amorphous In-Ga-Zn oxide (In:Ga:Zn = 1:2:1), random atom, defect-free by r2SCAN ΔSCF (remark: not checked against measurements; a learned potential made the glass) -> average Ga 2p binding energy shift of 8 sites with respect to the Ga average in the defect-free film 0.09 eV, lowest of 8 site-resolved gallium 2p binding-energy shifts, with the gallium mean in the defect-free film taken as zero -0.07 eV, ΔBE(Ga 2p) relative to the Ga mean in the defect-free film (max of 8 sites) 0.34 eV, 1σ spread of the Ga 2p core-level binding-energy shift over 8 sites 0.16 eV, average In 3d binding energy shift of 8 sites with respect to the In average in the defect-free film 0.05 eV, lowest of 8 site-resolved indium 3d binding-energy shifts, with the indium mean in the defect-free film taken as zero -0.56 eV
In-Ga-Zn oxide (amorphous, 1:3:2 metal atomic ratio), Ga atom (neighbours O at 1.89, 1.90, 1.98 and 2.08 Å; H at 1.83 Å; nearest metal Zn at 2.87 Å; 1.76 Å from the defect) at an O vacancy holding one H (charge -1; as H on metal; the missing O was bonded to 2 In and 1 Ga; nearest metals Ga at 1.8 Å, In at 1.8 Å, In at 2.0 Å, Ga at 3.2 Å and Ga at 3.2 Å) by r2SCAN ΔSCF (remark: not checked against measurements; a learned potential made the glass; it may ionize in a larger cell; metals trap two of the electrons, and in HSE06 such forms are almost never as stable as charge +1; without the cell's charged background, about 0.2 eV higher per unit of positive charge) -> Ga 2p binding energy relative to the average for gallium in the defect-free film -0.01 eV
In-Ga-O in the amorphous phase (In:Ga at. ratio 1:1), Ga atom (neighbours O at 1.82, 1.85 and 1.86 Å; H at 1.60 Å; nearest metal Ga at 3.05 Å; 1.6 Å from the defect) at interstitial H (charge -1; as H on metal; nearest metals Ga at 1.6 Å, In at 1.9 Å, Ga at 2.7 Å, In at 2.9 Å and Ga at 3.0 Å) by LAK ΔSCF on r2SCAN geometries (remark: not checked against measurements; a learned potential made the glass; usually not the lowest form at this charge; without the cell's charged background, about 0.2 eV higher per unit of positive charge) -> Ga 2p binding energy relative to the average for gallium in the defect-free film -0.17 eV
amorphous InGaZnO4, Ga atom (neighbours O at 1.84, 1.87 and 1.89 Å; H at 1.60 Å; nearest metal Zn at 2.72 Å; 1.6 Å from the defect) at interstitial H (charge -1; as H on metal; nearest metals Ga at 1.6 Å, Zn at 1.8 Å, Zn at 2.9 Å, Ga at 3.1 Å and Zn at 3.5 Å) by r2SCAN ΔSCF (remark: not checked against measurements; a learned potential made the glass; usually not the lowest form at this charge; includes a lasting rearrangement of the glass; without the cell's charged background, about 0.2 eV higher per unit of positive charge) -> Ga 2p binding energy relative to the average for gallium in the defect-free film 0.14 eV
alpha-GaN, (P<sub>N</sub> + B<sub>Ga</sub>) complex, charge 0, atom: Ga with 3 N at 1.93 to 1.94 Å and 1 P at 2.23 Å, 2.2 Å from the defect by r2SCAN ΔSCF (remark: such values missed their lab check, which had only other elements) -> E<sub>B</sub>(Ga 2p) − E<sub>B</sub>(Ga 2p, perfect crystal) -0.18 eV, initial-state term of ΔE<sub>B</sub>(Ga 2p) (defective minus perfect crystal) 0.04 eV, screening contribution to the Ga 2p binding-energy shift with respect to the pristine crystal -0.22 eV
In-Ga-Zn oxide (amorphous, 4:2:3 metal atomic ratio), Ga atom (neighbours O at 1.86, 1.87 and 1.88 Å; H at 1.56 Å; nearest metal In at 3.07 Å; 1.56 Å from the defect) at an O vacancy holding two H (charge 0; as two H on metals; the missing O was bonded to 2 In and 2 Ga; nearest metals Ga at 1.7 Å, Ga at 2.2 Å, In at 2.4 Å, In at 2.4 Å and Zn at 3.6 Å) by LAK ΔSCF on r2SCAN geometries (remark: not checked against measurements; a learned potential made the glass) -> Ga 2p binding energy relative to the average for gallium in the defect-free film 0.13 eV
amorphous Al<sub>2</sub>O<sub>3</sub> film on amorphous InGaZnO<sub>4</sub>, Ga atom (bonded to 4 O at 1.81 to 1.92 Å; 3.4 Å into the amorphous InGaZnO4 from the interface) in a stack by r2SCAN ΔSCF on HSE06 geometries (remark: atoms' shifts narrowly missed their lab check; one small model of the interface) -> Ga 2p binding energy shift relative to the average inside the amorphous InGaZnO<sub>4</sub> -0.16 eV
GaN/SiO<sub>2</sub> heterostructure formed on the polar surfaces of GaN, Ga atom (bonded to 4 N at 1.94 to 1.97 Å; 4.9 Å from the defect's centre; 5.9 Å into the GaN from the interface at the Ga face (0001) of GaN) at interstitial H (charge -1; 5.2 Å into the GaN from the interface at the Ga face (0001) of GaN) in a stack by PBEsol ΔSCF on HSE06 geometries (remark: atoms' shifts narrowly missed their lab check; one small model of the interface) -> Ga 2p core-level shift relative to the same atom in the defect-free structure -0.28 eV, initial-state contribution to the Ga 2p core-level shift relative to the same atom without the defect -0.28 eV, core-hole screening contribution to the Ga 2p shift with respect to the same atom in the absence of the defect 0.00 eV
Ga-Zn-O in the amorphous phase (Ga:Zn at. ratio 5:1), Ga atom (with a share of the trapped electrons; neighbours O at 1.87, 1.90 and 1.92 Å; nearest metal Ga at 2.47 Å; 3.35 Å from the defect) at interstitial H (charge -1; as a hydroxyl; nearest metals Ga at 2.4 Å, Ga at 2.4 Å, Zn at 2.9 Å, Ga at 2.9 Å and Ga at 3.3 Å) by LAK ΔSCF on r2SCAN geometries (remark: not checked against measurements; a learned potential made the glass; metals trap two of the electrons, and in HSE06 such forms are almost never as stable as charge +1; without the cell's charged background, about 0.2 eV higher per unit of positive charge) -> Ga 2p binding energy relative to the average for gallium in the defect-free film -0.55 eV
zinc-blende GaAs (F-43m), (H<sub>i</sub> + V<sub>Ga</sub>) complex, charge -2, atom: Ga with 4 As at 2.41 to 2.49 Å, 3.9 Å from the defect by HSE06 ΔSCF on r2SCAN geometries (remark: such values missed their lab check, which had only other elements; one k-point can split like atoms by about 0.3 eV) -> E<sub>B</sub>(Ga 2p) − E<sub>B</sub>(Ga 2p, perfect crystal) -0.63 eV
amorphous Ga-Zn oxide (Ga:Zn = 1:1), Ga atom (with a share of the trapped electrons; neighbours O at 1.88, 1.90 and 1.94 Å; nearest metal Ga at 2.41 Å; 4.46 Å from the defect) at interstitial H (charge -1; as a hydroxyl; nearest metals Ga at 2.4 Å, Ga at 2.5 Å, Zn at 2.5 Å, Ga at 2.7 Å and Ga at 2.9 Å) by r2SCAN ΔSCF (remark: not checked against measurements; a learned potential made the glass; metals trap two of the electrons, and in HSE06 such forms are almost never as stable as charge +1; includes a lasting rearrangement of the glass; without the cell's charged background, about 0.2 eV higher per unit of positive charge) -> Ga 2p binding energy relative to the average for gallium in the defect-free film -0.12 eV
In-Ga-Zn oxide (amorphous, 5:1:6 metal atomic ratio), Ga atom (neighbours O at 1.85, 1.94, 2.05 and 2.10 Å; H at 1.59 Å; nearest metal Zn at 3.14 Å; 1.59 Å from the defect) at interstitial H (charge -1; as H on metal; nearest metals Ga at 1.6 Å, Ga at 2.4 Å, Zn at 2.4 Å, Zn at 2.9 Å and In at 3.2 Å) by HSE06 ΔSCF on r2SCAN geometries (remark: not checked against measurements; a learned potential made the glass; usually not the lowest form at this charge; without the cell's charged background, about 0.2 eV higher per unit of positive charge) -> Ga 2p binding energy relative to the average for gallium in the defect-free film -0.38 eV
a-Ga<sub>2</sub>O<sub>3</sub>, Ga atom (neighbours O at 1.85, 1.86 and 1.88 Å; H at 1.59 Å; nearest metal Ga at 3.03 Å; 1.59 Å from the defect) at an O vacancy holding one H (charge -1; as H on metal; the missing O was bonded to 3 Ga; nearest metals Ga at 1.3 Å, Ga at 1.8 Å, Ga at 2.5 Å, Ga at 3.0 Å and Ga at 3.1 Å) by LAK ΔSCF on r2SCAN geometries (remark: not checked against measurements; a learned potential made the glass; metals trap two of the electrons, and in HSE06 such forms are almost never as stable as charge +1; without the cell's charged background, about 0.2 eV higher per unit of positive charge) -> Ga 2p binding energy relative to the average for gallium in the defect-free film 0.22 eV
In-Ga-Zn oxide (amorphous, 2:1:1 metal atomic ratio), Ga atom (neighbours O at 1.83, 1.84 and 1.90 Å; H at 1.64 Å; nearest metal Zn at 2.84 Å; 1.64 Å from the defect) at an O vacancy holding two H (charge +2; as one H on metal and a hydroxyl; the missing O was bonded to 2 Ga and 1 Zn; nearest metals Ga at 1.8 Å, Ga at 1.9 Å, Zn at 2.1 Å, Ga at 2.5 Å and Ga at 3.7 Å) by LAK ΔSCF on r2SCAN geometries (remark: not checked against measurements; a learned potential made the glass; without the cell's charged background, about 0.2 eV higher per unit of positive charge) -> Ga 2p binding energy relative to the average for gallium in the defect-free film 0.34 eV
low quartz (SiO<sub>2</sub>), (Ga<sub>Si</sub> + C<sub>Si</sub>) complex, charge -1, atom: Ga with 4 O at 1.81 to 1.85 Å, part of the defect by HSE06 ΔSCF on r2SCAN geometries (remark: such values missed their lab check, which had only other elements) -> Ga 2p binding energy minus that of gallium substituting for silicon in charge state -1 0.34 eV
Ga-Zn-O in the amorphous phase (Ga:Zn at. ratio 1:2), Ga atom (neighbours O at 1.85, 1.86, 1.86 and 1.90 Å; nearest metal Ga at 2.93 Å; 2.84 Å from the defect) at interstitial H (charge +1; as a hydroxyl; nearest metals Zn at 2.5 Å, Zn at 2.7 Å, Zn at 2.8 Å, Ga at 2.8 Å and Ga at 3.1 Å) by r2SCAN ΔSCF (remark: not checked against measurements; a learned potential made the glass; includes a lasting rearrangement of the glass; without the cell's charged background, about 0.2 eV higher per unit of positive charge) -> Ga 2p binding energy relative to the average for gallium in the defect-free film -0.06 eV
In-Ga-Zn oxide (amorphous, 2:3:1 metal atomic ratio), Ga atom (neighbours O at 1.87, 1.89, 1.92 and 2.00 Å; H at 1.68 Å; nearest metal Ga at 2.94 Å; 1.68 Å from the defect) at an O vacancy holding two H (charge +2; as one H on metal and a hydroxyl; the missing O was bonded to 1 In and 2 Ga; nearest metals Ga at 2.0 Å, In at 2.0 Å, Ga at 2.5 Å, Zn at 3.5 Å and Ga at 3.5 Å) by HSE06 ΔSCF on r2SCAN geometries (remark: not checked against measurements; a learned potential made the glass; without the cell's charged background, about 0.2 eV higher per unit of positive charge) -> Ga 2p binding energy relative to the average for gallium in the defect-free film -0.17 eV
amorphous SiO<sub>2</sub> film on amorphous InGaZnO<sub>4</sub>, Ga atom (bonded to 4 O at 1.83 to 1.90 Å; 2.4 Å from the defect's centre; 6.0 Å into the amorphous InGaZnO4 from the interface) at an O vacancy with added H (charge +3; 6.3 Å into the amorphous InGaZnO4 from the interface) in a stack by HSE06 ΔSCF (remark: atoms' shifts narrowly missed their lab check; one small model of the interface; includes a wider rearrangement of the stack; atoms move off their sites; the passivant doesn't stay bonded at the defect) -> ΔE<sub>B</sub>(Ga 2p) referenced to the average line position inside the a-InGaZnO<sub>4</sub> layer without the defect 0.68 eV
In-Ga-O in the amorphous phase (In:Ga at. ratio 1:2), Ga atom (neighbours O at 1.85, 1.86 and 1.86 Å; H at 1.53 Å; nearest metal Ga at 2.94 Å; 1.53 Å from the defect) at interstitial H (charge -1; as H on metal; nearest metals Ga at 1.5 Å, Ga at 2.1 Å, In at 2.8 Å, Ga at 2.8 Å and In at 2.9 Å) by LAK ΔSCF on r2SCAN geometries (remark: not checked against measurements; a learned potential made the glass; usually not the lowest form at this charge; without the cell's charged background, about 0.2 eV higher per unit of positive charge) -> Ga 2p binding energy relative to the average for gallium in the defect-free film -0.45 eV
amorphous Al<sub>2</sub>O<sub>3</sub> film on amorphous In<sub>3</sub>GaZn<sub>2</sub>O<sub>8</sub>, Ga atom (bonded to 6 O at 1.87 to 2.28 Å; 3.1 Å from the defect's centre; at the interface) at an O vacancy (charge 0; 2.8 Å into the amorphous In3GaZn2O8 from the interface) in a stack by HSE06 ΔSCF (remark: atoms' shifts narrowly missed their lab check; one small model of the interface; includes a wider rearrangement of the stack; not converged with the cell's size) -> ΔE<sub>B</sub>(Ga 2p) referenced to the average line position inside the a-In<sub>3</sub>GaZn<sub>2</sub>O<sub>8</sub> layer without the defect 0.72 eV